* B(OH) → B + OH (gas phase): CCSD(T)//ωB97X-D3(BJ) (remark: not checked against measurements) bond dissociation energy (BDE) at 0 K 6.68 eV